Calculations on Sn2Cd2SeTe3 [R3m] with r2SCAN+rVV10 yield a density of 6.768 g/cm³, a mean distance to the nearest neighbour of 3.005 Å, a lattice constant a of 4.333 Å, a lattice constant c of 41.83 Å and a mean distance from the Cd site to its 6 nearest neighbours of 2.998 Å. With G0W0+BSE, we obtain for Sn2HfSiO6 [R3] a binding energy of the lowest direct exciton of 0.460 eV, an energy of the lowest bright exciton of 4.411 eV and a refractive index at 589 nm with excitons of 2.167.